Compound, Symmetry, Case, Functional, Substitution energy [eV]
Ti2NbCo6Pt3, Pm, "Ni_Pt (next to 8 Co, 2 Nb and 2 Ti), 1 in 6", MACE-MPA-0 (machine-learned potential), 0.7